Calculations on rhombohedral AsI3 in R-3, No. 148 (at 1.5 GPa) with DFT-r2SCAN yield a calculated E_g^dir of 2.151 eV. With DFT-PBE, we obtain for rhombohedral CaLa2TiO6 in R-3, No. 148 a mean atomic volume of 13.9 Å^3/atom. Calculations on trigonal NbW3S7Se in P3m1, No. 156 with GFN1-xTB (tight binding) (remark: without LO-TO splitting) yield a highest optical phonon frequency at Γ of 443 cm-1. With DFT-PBE, we obtain for trigonal W2MoO9 in P-3m1, No. 164 (+1% biaxial strain in the (0001) plane) a mean atomic volume of 14.2 Å^3/atom.